DFT results

DFT-HSE06 predicts that rhombohedral BaRh2Zn (space group R-3m) has a mean density of states in a window of roughly ±0.2 eV centred on E_F of 0.327 states/eV per atom and a mean Fermi speed of 5.142 10⁵ m/s. mBEEF predicts that monoclinic HfZr2Se3Te3 (space group Cm) has a mean density of states in a window of roughly ±0.2 eV centred on E_F of 0.140 states/eV per atom. r2SCAN+SOC predicts that tetragonal Hf2RhAu3 (space group P4mm) has a mean density of states in a window of roughly ±0.2 eV centred on E_F of 0.420 states/eV per atom. SCAN+rVV10 predicts that a (110)-oriented surface of monoclinic Mg2Pd2In3 (space group C2/m) (7.8 Å thick) has a mean density of states in a window of roughly ±0.2 eV centred on E_F of 0.389 states/eV per atom.